Calculated properties

slab model of the orthorhombic Pca21 ZrO₂ (101) surface (free-standing, 8 cation layers), polarized along c, with F⁻ and H⁺ adsorbed on the positive and negative surfaces respectively, each at a coverage of 1 per 37 Å² by HSE06 on r²SCAN+rVV10 geometries (remark: not checked against measurements; the bare film is only metastable; sensitive to the arrangement of H) -> ionisation potential shift relative to the clean slab (measured from the bulk valence band maximum, averaged over the two faces) -0.29 eV
a free-standing (112) film of 8 cation layers cut from tetragonal (P42/nmc) HfO2, indexed on a 3.6 × 3.6 × 5.2 Å cell, with 1 × (O replaced by NH) on each face per 36 Å² cell by HSE06 on r²SCAN+rVV10 geometries (remark: not checked against measurements; the bare film is only metastable; it may have no barrier to the lower form; sensitive to the arrangement of H; only metastable) -> ionisation potential shift relative to the clean slab (measured from the bulk valence band maximum, averaged over the two faces) 0.25 eV
free-standing 6-cation-layer (100) slab of body-centred tetragonal P42/mnm AlN, indexed with a = 5.3 Å, b = 5.3 Å, c = 3.1 Å, (2×1) slab, each surface with 2 adsorbed H₂O per 33 Å² by one-shot HSE06 on r²SCAN+rVV10 orbitals and geometries (remark: not checked against measurements; sensitive to the arrangement of H) -> ionisation potential shift relative to the clean slab (measured from the bulk valence band maximum, averaged over the two faces) 0.37 eV
freestanding (100)-oriented antipolar Pbca Hf₀.₅Zr₀.₅O₂ thin film with a thickness of 6 cation layers, indexed using lattice parameters 10.0, 5.2 and 5.1 Å, alternating planes of hafnium and zirconium, uptake of 4 H₂O per 27 Å² cell on each face by HSE06 on r²SCAN+rVV10 geometries (remark: not checked against measurements; the bare film is only metastable; some molecules are loosely bound and turn easily; sensitive to the arrangement of H) -> ionisation potential shift relative to the clean slab (measured from the bulk valence band maximum, averaged over the two faces) 0.19 eV
free-standing 6-cation-layer (100) slab of body-centred tetragonal P42/mnm ZnO, indexed with a = 5.5 Å, b = 5.5 Å, c = 3.3 Å, (2×1) slab, each surface with 4 adsorbed H₂O per 36 Å² by one-shot HSE06 on r²SCAN+rVV10 orbitals and geometries (remark: not checked against measurements; some molecules are loosely bound and turn easily; sensitive to the arrangement of H) -> ionisation potential shift relative to the clean slab (measured from the bulk valence band maximum, averaged over the two faces) -0.23 eV